First-principles data

## anatase titanium dioxide, Co-for-Ti substitution, charge +1, spin 1, about Cs symmetry, nucleus: O with 1 Co at 1.85 Å and 2 Ti at 1.97 Å, 1.85 Å from the atom with the most spin
PBEsol on HSE06 geometries results
remark: a lower, rearranged state exists; another electronic state than HSE06's
isotropic ¹⁷O hyperfine coupling a: -2.63 MHz
axial ¹⁷O hyperfine coupling b (A∥ = a + 2b): -1.58 MHz
quadrupole coupling eQVzz/h of ¹⁷O: -4.83 MHz
net spin on the atom (in its Voronoi cell): 0.086 electrons

## GaSb:Zn (F-43m, N_Zn = 2.7×10²⁰ cm⁻³, 1.56% of Ga sites), periodically repeated neutral impurity, at the pure host's r2SCAN+rVV10 lattice constants, SOC not included
r2SCAN meta-GGA results
remark: not checked against measurements
Fermi level below the valence band edge: 0.162 eV
Fermi level below the conduction band edge: 0.661 eV

## tetragonal magnesium fluoride, interstitial Au atom
r2SCAN meta-GGA results
distance from the Au atom to its nearest neighbour, F (charge +1): 2.13 Å
distance from the Au atom to its nearest neighbour, Mg (charge -1): 2.47 Å

## otherwise chlorine-terminated Si(001)-2×1 surface, reaction Ga(CH3)3(g) → Ga(CH3)2* + CH3* (dissociative adsorption) at the two atoms of one dimer (bare Si and bare Si), slab area 2.36 nm² per cell
r²SCAN+rVV10 results
zero-point correction to the adsorption energy before reaction: 0.09 eV
zero-point correction to the reaction energy (from the separated reactants to the product): 0.12 eV

## parallel-plate capacitor of wurtzite-type Al₀.₆₇Sc₀.₃₃N(0001) with both Mo(110) plates grounded, 8 cation planes thick, ordered alloy with zigzag chains of the rarer cation, bcc Mo strained to fit the film, abrupt single-domain model, with W in place of the metal of the electrode's first plane at its top interface, polarized toward the top interface, planes counted from the interface that the polarization points away from
r²SCAN+rVV10 results
remark: not checked against measurements
density of states at the Fermi level in cation plane 7: 0.0090 per eV per cation
density of states at the Fermi level in cation plane 8: 0.040 per eV per cation

## NH₃* on Al-terminated Ni₂Al₃(101̄1)
RPBE//rev-vdW-DF2 results
remark: the same calculation in rev-vdW-DF2 missed its lab check
adsorption energy (negative if bound): -0.77 eV

## pristine C54 TiSi₂(001), Cl atom (in Cl3W; bonded to W, and to Ti of the surface; one of 2 alike) of reacted WCl6 (split into Cl3W (on Si and Ti) and 3 × Cl (on Ti)), surface concentration Γ = 0.64 nm⁻²
PBEsol ΔSCF on r²SCAN+rVV10 geometries results
remark: its lab check passed, but had no case like this; the thin slab distorts; the surface is metastable, as it has a lower form; other products may be lower
core-level Cl 2p3/2 binding energy (from the Fermi level, calibrated to one measured line): 199.13 eV

## missing O atom near the SiO₂-on-4H-SiC interface on the polar faces (model 3), 1.9 Å into the amorphous SiO2 from interface 1, the Si face, (0001), of 4H-SiC against SiO2, total charge 0, reaction: Si-Si + H2 → Si-H + H-Si
r²SCAN+rVV10 results
remark: one path at one site in one model; the reactants have a lower arrangement; not checked against measurements
forward barrier: 1.73 eV
reaction energy (final less initial state): -0.86 eV

## WC (space group P-6m2), Pt on C's site, rich limits set by the pure elements or spontaneous vacancies, ignoring other compounds
r2SCAN meta-GGA results
remark: not checked against measurements
solution energy (W-rich, Pt from bulk Pt): 7.75 eV
solution energy (C-rich, Pt from bulk Pt): 8.21 eV

## NH2 adsorbed on AlN(10-10), with one OH on each top Al and one H on each top N, coverage 1.08 per nm², intact
RPBE-D3//r²SCAN+rVV10 results
remark: not checked against measurements; the surface is metastable, as it has a lower form
adsorption energy (negative if bound): -0.36 eV

## cubic tantalum carbide (space group Fm3̄m), migration of the Ar interstitial, host C pushed off its site and replaced by Ar in the relaxed initial state
PBEsol + harmonic transition-state theory on rescaled r²SCAN geometries and vibrations results
remark: not checked against measurements; the small cell strains the interstitial, raising its energy; the small cell strains the saddle, raising its energy; a lower path may have been missed; most of the impurity would be trapped at vacancies, so a measured diffusivity would be lower
log10 of the diffusivity in m²/s (100 °C): -53.6
log10 of the diffusivity in m²/s (400 °C): -33.2
log10 of the diffusivity in m²/s (800 °C): -23.7
activation energy of diffusion (Arrhenius slope at 400 °C): 3.39 eV
log10 of the diffusion prefactor D0 in m²/s (400 °C): -7.8

## bare (010) β-Ga₂O₃, surface Ga atom (bonded to 3 O, and to Cl of the adsorbate; 0.2 Å below the adsorbate-free surface's top heavy atom) beside reacted AlMe2Cl (split into CH3AlCl (on Ga and O) and CH3 (on Ga)), surface concentration Γ = 0.73 nm⁻²
r²SCAN ΔSCF on r²SCAN+rVV10 geometries results
remark: its lab check passed, but had no case like this; the surface is metastable, as it has a lower form; its calibration, in a metal, may not carry over; other products may be lower
core-level Ga 2p3/2 binding energy (from the vacuum level of the adsorbate-free surface, calibrated to one measured line): 1123.25 eV

## interstitial P in amorphous Ru₄₆W₂₈N₂₆, atom relaxed after insertion at the largest voids, unweighted mean over sites
RPBE on r²SCAN geometries results
remark: the same calculation in r2SCAN missed its lab check; a learned potential made the glass; the glass settled further at some sites; single hops understate the barrier to diffusion
barrier of the easiest single hop: 0.82 eV
solution energy at the easiest hop's saddle (against bulk P): 0.32 eV

## gaseous HOI, name: hypoiodous acid
G0W0@ωB97X-D3(BJ)//ωB97X-D3(BJ) results
remark: not checked against measurements
binding energy of occupied level 6 (counted from the highest, with levels of like energy grouped): 22.0 eV
binding energy of occupied level 7 (counted from the highest, with levels of like energy grouped): 31.6 eV

## the reaction Ru(C2H5)Cp(CO)2* → Ru(C2H5)Cp(CO)* + CO* on Ru(10-15) precovered with 8.9 NH per nm², 1.69 nm² cell
harmonic transition-state theory on RPBE//rev-vdW-DF2 results
remark: may be too fast, as any rise to the separated fragments isn't counted
log10 of the reaction probability per collision from the gas (300 °C, if the layer doesn't block it): -20.7

## a-HfO₂ (6.7 OH/nm²), C atom (in C6H16HfN2; bonded to 2 H, N and C; one of 2 alike) of the adsorbed product of the step O-H* + O-Hf(NEtMe)3* → (O)2Hf(NEtMe)2* + HNEtMe (earlier: Hf(NEtMe)4 binds at O-H and loses NEtMe as HNEtMe), surface concentration Γ = 0.84 nm⁻²
PBEsol ΔSCF on r²SCAN+rVV10 geometries results
remark: its lab check passed, but had no case like this; one small patch, and a learned potential made the glass; the product may have lower forms
core-level C 1s binding energy (from the vacuum level of the adsorbate-free surface, calibrated to one measured line): 290.10 eV

## *Mo(NH₂)(CO)₄ → *Mo(CO)₄ + *NH₂ on β-Mo₂N(001) (Mo/N-terminated)
optB88-vdW//rev-vdW-DF2 results
remark: the same calculation in rev-vdW-DF2 missed its lab check; a ligand is bound by another atom than usual
activation barrier from the adsorbed reactant: 0.83 eV

## alpha-quartz silica, defect pair of a P-for-Si substitution and an interstitial H atom, total magnetic moment 1 μB for q = +1 and 0 μB for q = 0, metastable configuration at q = 0
HSE06 hybrid DFT results
remark: it has rearranged away from the named sites; one charge is never the lowest (negative U)
transition level above valence band (+1/0): 2.74 eV
transition level below conduction band (+1/0): 5.09 eV

## amorphous In-Zn-O with In:Zn = 5:1, In atom (bonded to 4 O; to 5 O without the defect; 3.29 Å from the defect) at an O vacancy (charge +2; the missing O was bonded to 2 In and 1 Zn; nearest metals Zn at 2.3 Å, In at 2.5 Å, In at 2.9 Å, Zn at 3.2 Å and In at 3.2 Å)
r2SCAN meta-GGA results
remark: not checked against measurements; a learned potential made the glass; without the cell's charged background, about 0.2 eV higher per unit of positive charge; with the core hole its sign may differ
initial-state In 1s binding-energy shift (relative to its element's mean in the defect-free film): 0.53 eV
initial-state In 1s binding-energy shift (relative to the same atom without the defect): 0.23 eV

## reaction MoCp2Cl2* → MoCp2Cl* + Cl* on Mo(110) precovered with 6.8 Cl per nm², cell cross-section 1.75 nm^2
r²SCAN+rVV10//rev-vdW-DF2 results
remark: the same calculation in rev-vdW-DF2 missed its lab check on clean surfaces' barriers; an adsorbed state may be short-lived; no saddle, as the path falls straight to the products
energy of the proposed path's top above the adsorbed reactant: 0.28 eV

## substitutional In on the Se site in freestanding 1T-PtSe₂ monolayer
dielectric-dependent range-separated hybrid r²SCAN results
remark: an unsure charge correction; such values missed their lab check
transition level above valence band (-1/-2): 2.65 eV
transition level below conduction band (-1/-2): -0.17 eV
transition level relative to the vacuum level (-1/-2): -3.79 eV

## reaction 82/5 CuAl(s) + Cu(dmap)2(g) → 29/15 Cu9Al4(s) + 2/3 Al2O3(s) + 4/3 Al4C3(s) + 2 AlN(s) + 6 CH4(g), dmap: 1-dimethylamino-2-propoxide
optB88-vdW//rev-vdW-DF2 results
remark: this method missed its lab check, putting depositions too far uphill
electronic reaction energy: -17.95 eV
reaction free energy with each gas at 1 bar (200 °C): -21.49 eV
reaction free energy with each gas at 1 bar (300 °C): -22.09 eV
reaction free energy with each gas at 1 bar (400 °C): -22.69 eV

## the reaction MoH2Cp2* → MoH2(Cp)* + (Cp)* on Si-terminated Mo5Si3(110)
r²SCAN+rVV10//rev-vdW-DF2 results
remark: the same calculation in rev-vdW-DF2 missed its lab check; the saddle has no imaginary mode on a rigid slab; DFT didn't follow the whole path
activation barrier from the adsorbed reactant: 0.36 eV
energy of the transition state relative to the gas-phase reactant: -1.34 eV

## bare m-ZrO₂(1̄11) surface, surface Zr atom (bonded to 6 O, and to C and F of the adsorbate; 1.3 Å below the adsorbate-free surface's top heavy atom) beside intact adsorbed hexafluorobutadiene, surface concentration Γ = 0.75 nm⁻²
PBEsol ΔSCF on r²SCAN+rVV10 geometries results
remark: its lab check passed, but had no case like this; at best metastable, as a reacted form is lower; less sure for a transition metal in a compound
core-level Zr 3d5/2 binding-energy shift (relative to the substrate's own line): -0.29 eV

## Al(CH₃)₂Cl* → Al(CH₃)Cl* + CH₃* on Al-terminated θ-CuAl₂(001) with 8.2 preadsorbed Cl atoms per nm², cell cross-section 1.46 nm^2
harmonic transition-state theory on RPBE//rev-vdW-DF2 results
remark: the surface itself rearranges; the layer rearranges into a higher form than its reference, and a lower one may exist; only an estimate, as no saddle converged; may be too fast, as any rise to the separated fragments isn't counted
log10 of the reaction probability per collision from the gas (300 °C, if the layer doesn't block it): -38.9

## zinc blende silicon carbide, Ga-for-Si substitution, 3C polytype, charge 0, spin 1/2, about C3v symmetry, nucleus: C with 4 Si at 1.88 to 1.89 Å, 6.31 Å from the atom with the most spin, mean of 3 alike
DD-PBE0 on HSE06 geometries results
isotropic ¹³C hyperfine coupling a: 1.85 MHz
axial ¹³C hyperfine coupling b (A∥ = a + 2b): 1.79 MHz
net spin on the atom (in its Voronoi cell): 0.016 electrons

## amorphous In-Ga-Zn oxide (In:Ga:Zn = 1:4:1), Ga atom (bonded to 5 O; to 4 O without the defect; 3.96 Å from the defect) at interstitial H (charge -1; as H on metal; nearest metals Ga at 1.6 Å, Zn at 2.4 Å, Ga at 2.8 Å, Zn at 2.9 Å and Ga at 3.0 Å)
LAK on r²SCAN geometries results
remark: such values missed their lab check; a learned potential made the glass; usually not the lowest form at this charge
quadrupole coupling C_Q of ⁷¹Ga: -12.1 MHz

## adsorbed Cu monomer on Ag(111) stretched biaxially by 1.5%
transition-state theory on r²SCAN+rVV10 results
remark: not checked against measurements; only a scale, as the barrier is under 3 kT
rate per path of hopping in the easiest direction (100 °C): 1.5e+11 s⁻¹
rate per path of hopping in the easiest direction (250 °C): 3.2e+11 s⁻¹
rate per path of hopping in the easiest direction (400 °C): 4.9e+11 s⁻¹

## amorphous In-Zn oxide (In:Zn = 2:1), O atom (neighbours Zn at 1.91 Å (which has 4 O), Zn at 1.94 Å (4 O), In at 2.13 Å (6 O)), defect-free, quenched sample 3, rearranged to a lower form, 1 eV broadening, energy scale calibrated to ZnO's measured peak
LAK with a full core hole on r²SCAN geometries results
remark: not checked against measurements; a learned potential made the glass
peak cross-section of the O K-edge absorption (1st of 2 peaks): 0.98 Mb
peak cross-section of the O K-edge absorption (2nd of 2 peaks): 0.64 Mb

## gaseous Ti(OMe)4(NHMe2), name: (dimethylamine)tetramethoxotitanium
r²SCAN-D4//ωB97X-D3(BJ) results
remark: not checked against measurements; DFT may falsely share the charge between the ion's pieces
adiabatic ionization energy (the cation is in loosely held pieces): 7.24 eV

## amorphous In-Ga-O with In:Ga = 2:1, H atom (of a hydroxyl; nearest O at 0.989 and 1.67 Å; its O has In at 2.22 Å (which has 6 O), In at 2.24 Å (5 O), In at 2.41 Å (4 O)) at interstitial H (charge -1; as a hydroxyl; nearest metals Ga at 2.4 Å, In at 2.5 Å, In at 2.6 Å, In at 2.6 Å and In at 2.9 Å)
r2SCAN meta-GGA results
remark: such values missed their lab check, which had only other elements; a learned potential made the glass; it may ionize in a larger cell; metals trap two of the electrons, and in HSE06 such forms are almost never as stable as charge +1
quadrupole coupling C_Q of ²H: 0.216 MHz
field-gradient asymmetry η: 0.03

## reaction cyclo[CH(Si)CHCHCHCH]* → (Cp)* + Si* on Si/Ti-terminated Ti5Si3(0001)
optB88-vdW//rev-vdW-DF2 results
remark: not checked against measurements; the program warned about an electronic state
reaction energy (each species adsorbed separately): -1.22 eV